DFT results

Calculations on Rh_{Si} in TiSi₂ (titanium disilicide) [Fddd, no. 70] (chemical-potential range limited by precipitation of the pure elements or by vacancies forming spontaneously, without other compounds as competing phases) with DFT (r2SCAN) (remark: not checked against measurements) yield a Rh impurity formation energy in the Ti-rich limit, referenced to bulk Rh of 0.10 eV and a Rh impurity formation energy in the Si-rich limit, referenced to bulk Rh of 0.89 eV.

Calculations on one NO molecule in compacted amorphous SiO₂ (most favorable site in one cell, center to nearest glass atom 2.58 Å before insertion, shortest contact after insertion 2.68 Å for N–O) with PBE0-D3(BJ) on r²SCAN+rVV10 geometries (remark: not checked against measurements; the glass is a bond-switching model; the search can miss sites where the gas takes an electron or reacts) yield an E_sol (vs. free gas, < 0 if bound) of -0.02 eV.

With RPBE on rescaled r²SCAN geometries, we obtain for interstitial N in OsAl [Pm-3m] (most stable site, N next to 2 Al and 4 Os, N taken from NH3 with release of H2) (remark: not checked against measurements) an energy of solution ΔE_sol (ZPE not included) of 2.38 eV and a solution energy including r2SCAN zero-point energy of 1.98 eV.

Calculations on W_{Ta} in Ta (tantalum metal) [Im3̄m, no. 229] with DFT (r2SCAN) (remark: not checked against measurements) yield a heat of solution of W from bulk tungsten of -0.20 eV.